Calculated properties

When tetrakis(dimethylamido)hafnium adsorbed on a full inhibitor layer of aniline (bound by aniline → C6H6N* + ½ H2; 2.7 per nm²), less one molecule per cell, on bare W(110) surface (1.48 nm² supercell) is calculated with transition-state theory on r2SCAN+rVV10 (remark: not checked against measurements; with estimated vibrations), the Arrhenius activation energy for molecular desorption (250 °C) is 0.96 eV, the log10 of the prefactor of molecular desorption in s⁻¹ at 250 °C is 19.1, the decadic logarithm of the molecular desorption rate constant in s⁻¹ at 150 °C is 7.6, the decadic logarithm of the molecular desorption rate constant in s⁻¹ at 250 °C is 9.8 and the decadic logarithm of the molecular desorption rate constant in s⁻¹ at 350 °C is 11.3.
When dicarbonyl(cyclopentadienyl)cobalt adsorbed on a full inhibitor layer of (dimethylamino)trimethylsilane (bound by SiMe3(NMe2) + H* → SiC3H9* + C2H7N; 2.8 per nm²), less one molecule per cell, on a-SiO2 with a surface OH coverage of 4.1 per nm² (1.45 nm² supercell) is calculated with transition-state theory on optB88-vdW//r2SCAN+rVV10 (remark: not checked against measurements; one patch of a glass that a learned potential made; the slab has a lower form; with estimated vibrations), the Arrhenius activation energy for molecular desorption (250 °C) is 0.73 eV, the decadic logarithm of the molecular desorption rate constant in s⁻¹ at 150 °C is 8.5, the decadic logarithm of the molecular desorption rate constant in s⁻¹ at 250 °C is 10.2 and the decadic logarithm of the molecular desorption rate constant in s⁻¹ at 350 °C is 11.3.
When Mo(CO)6 adsorbed on aminated monoclinic HfO2(001), with 3.8 bridging NH2 and 3.8 bridging OH per nm² (1.06 nm² cell) is calculated with transition-state theory on r2SCAN+rVV10 (remark: not checked against measurements; the slab has a lower form), the Arrhenius activation energy for molecular desorption (250 °C) is 0.53 eV, the log10 of the prefactor of molecular desorption in s⁻¹ at 250 °C is 16.9, the decadic logarithm of the molecular desorption rate constant in s⁻¹ at 150 °C is 10.6, the decadic logarithm of the molecular desorption rate constant in s⁻¹ at 250 °C is 11.8 and the decadic logarithm of the molecular desorption rate constant in s⁻¹ at 350 °C is 12.6.